DFT results

- As3Sb4Sn (space group No. 164): r²SCAN ρ_calc 6.01 g/cm³, energy above the lowest-energy combination of other phases 19 meV per atom, energy of cohesion 2.76 eV per atom, total DOS at the Fermi energy 0.11 per eV per atom
- AsRuSe (space group No. 14): r2SCAN+rVV10 with the gap of HSE06, with independent particles extinction coefficient k of the film at 365 nm 2.13, index of refraction of the film at 365 nm 4.86
- InMgSbTe (space group No. 160): G₀W₀@r2SCAN, with spin-orbit coupling where it matters, at 300 K p-type DOS effective mass md* at the G₀W₀ level 0.39 m0
- C2Li2ScY (space group No. 216): r²SCAN atomic volume 13.9 Å³ per atom